Within r2SCAN-D4//PBE0-D3(BJ), the gas-phase reaction [InMe2(vinyl)]2 → 2 InMe2(vinyl) (remark: not checked against measurements) is found to have a ΔH_diss at 298 K of 87.6 kJ mol⁻¹.